a tetragonal LaCuRhGe2(100) slab (I-4m2, tetragonal) (4.2 Å thick layer) was studied in DFT (r2SCAN), where its WF equals 3.74 eV.

Neutral interstitial Zn in hexagonal La6RhZn2 (P-62m, hexagonal) (supercell size: 27 atoms) was studied in hybrid DFT (HSE06), where its electronic density of states near the Fermi level (within about 0.4 eV) equals 0.915 states/eV per atom.

monoclinic In4Ga4P3As5 (Pm, monoclinic) was studied in DFT (r2SCAN), where its cell parameter a equals 9.751 Å, its b-axis length equals 4.080 Å and its lattice parameter c equals 9.847 Å.

Within hybrid DFT (HSE06), an orthorhombic Sc3GeTe2(010) slab (Fddd, orthorhombic) (8.5 Å thick layer) (remark: doubtful: it includes the strain energy of another functional's geometry) is found to have a surface energy per unit area of 0.57 J m⁻².

a tetragonal InGaAs2(100) slab (P-4m2, tetragonal) (14.5 Å thick layer) was studied in PET-MAD-S 1.6 (machine-learned potential), where its surface energy per unit area equals 0.60 J m⁻².

Within rev-vdW-DF2, a sheet of TaPt2S3Se3 (Cm) (1 layer) is found to have an electronic density of states near the Fermi level (within about 0.2 eV) of 0.465 states/eV per atom.

a tetragonal LaAu2In2(100) slab (I4/mmm, tetragonal) (4.4 Å thick layer) was studied in MACE-MPA-0 (machine-learned potential), where its surface energy per unit area equals 0.73 J m⁻².

a tetragonal NbRu3Ge2(101) slab (P4/mmm, tetragonal) (11.4 Å thick layer) was studied in vdW-DF-cx, where its electronic density of states near the Fermi level (within about 0.2 eV) equals 0.607 states/eV per atom.

Within DFT-LDA, the (100) surface of BaAu2BiSb (P4/nmm) (4.9 Å film) is found to have an electronic density of states near the Fermi level (within about 0.2 eV) of 0.302 states/eV per atom.

Within DFT (r2SCAN), tetragonal CaNi2Cu4 (I4/mmm, tetragonal) is found to have a cell parameter a of 6.224 Å, a lattice parameter c of 4.799 Å, a ρ of 7.355 g/cm3, a nearest-neighbor distance averaged over all atoms of 2.459 Å and a shortest interatomic distance of 2.400 Å.

Within hybrid DFT (HSE06), a trigonal La2Pd6Zn(10-11) slab (P-3m1, trigonal) (7.6 Å thick layer) is found to have an electronic density of states near the Fermi level (within about 0.2 eV) of 0.249 states/eV per atom.

Within DFT (r2SCAN), the (10-10) surface of ScCoGe (P-62m) (5.5 Å film) is found to have an electronic density of states near the Fermi level (within about 0.2 eV) of 0.626 states/eV per atom, a spin polarization near the Fermi level of -2.13 % and a maximum spin magnetic moment on a single atom of 1.855 Bohr magnetons.

Within hybrid DFT (HSE06), the (110) surface of InGaAsSb (P2221) (17.3 Å film) is found to have a theoretical E_gap of 0.95 eV.

Within r²SCAN+rVV10, substitutional S on the Se site (next to 1 Mo and 2 Ti) in triclinic TiMo3Se3Te5 (P1, triclinic) (1 out of 6) is found to have a ΔE_sub of -0.49 eV.

BZrN2Cl (I-4m2) was studied in DFT (PBEsol), where its incompressibility equals 142 GPa.

Within DFT (r2SCAN), a hexagonal Cd3S2Te(10-10) slab (P63mc, hexagonal) (3.7 Å thick layer) is found to have a surface energy per unit area of 0.27 J m⁻².

The (001) surface of BaAg4As2 (P42/mnm) (4.3 Å film) was studied in hybrid DFT (HSE06), where its theoretical lowest direct band-gap energy E_dir equals 1.599 eV.

an orthorhombic Y2ScAu(010) slab (Imm2, orthorhombic) (5.1 Å thick layer) was studied in MS-B86bl (remark: doubtful: it includes the strain energy of another functional's geometry), where its surface energy per unit area equals 0.98 J m⁻².

a monoclinic MgCdZn3Te5(010) slab (Cm, monoclinic) (8.8 Å thick layer) was studied in hybrid DFT (HSE06), where its electron affinity (EA) equals 3.20 eV.

Within HSEsol, a tetragonal Ti4CoZn3(110) slab (P4/mmm, tetragonal) (10.7 Å thick layer) (remark: doubtful) is found to have a WF of 4.13 eV.

Within DFT (PBEsol), neutral antisite Nb on the vanadium sublattice (next to 3 C and 3 N) in trigonal Nb3V2CN4 (P3m1, trigonal) (supercell size: 40 atoms) is found to have an electronic density of states near the Fermi level (within about 0.4 eV) of 0.375 states/eV per atom.

A neutral Mg-site vacancy (4-fold site) in orthorhombic Mg5Zn2In (Fmmm, orthorhombic) (32-site supercell, all Δμ = 0 relative to the elemental phases) was studied in MS1 (remark: doubtful: it includes the strain energy of another functional's geometry), where its E_form equals 1.14 eV.

a tetragonal Rb2CdF4(001) slab (I4/mmm, tetragonal) (6.9 Å thick layer) was studied in sX-LDA (remark: doubtful: it includes the strain energy of another functional's geometry), where its surface energy per unit area equals 0.27 J m⁻².

Neutral antisite Cu on the Se sublattice (site 2 of 2) in tetragonal YScCu2O2Se2 (P4mm, tetragonal) (supercell size: 32 atoms) was studied in RS-DDH, where its theoretical largest E_g near the Fermi energy equals 0.921 eV and its theoretical energy gap between occupied and unoccupied states equals 0.000 eV.